We ran optB88-vdW on the neutral point defect V_{Rb} in Rb₂IrF₆ in No. 225 (36 atoms per supercell) (remark: doubtful: the smearing may have much effect on the result) and found that its net magnetic moment of the simulation cell (spin only) is 4.878 μ_B and its maximum spin magnetic moment on a single atom is 0.777 μ_B.